{"compound": "InAlO3", "space_group": "Cc", "system": "+3% uniaxial strain along [010]", "method": "PBE", "remark": "doubtful", "hole conductivity effective mass (directional harmonic mean) [m_0]": 8.683}
{"compound": "TiSnPb2O6", "space_group": "No. 25", "method": "PET-OMat-S (machine-learned potential)", "mean atomic volume [Å^3/atom]": 15}
{"compound": "Ni4Co2FeMn", "space_group": "No. 12", "system": "ε_[001] = -2.4%, uniaxial", "method": "PBEsol", "mean atomic volume [Å^3/atom]": 11}
{"compound": "PbScPBr2", "space_group": "No. 187", "method": "r2SCAN+rVV10", "hole conductivity effective mass (directional harmonic mean) [m_0]": 1.299}